Simulation summary

Q: What does r2SCAN give for CaO2Zn (P3121)?
A: The formation energy is -2.33 eV per atom.

Task: estimate the r2SCAN result for Be2CdHgS4 (I-4).
Answer: mean electron effective mass 0.27 electron masses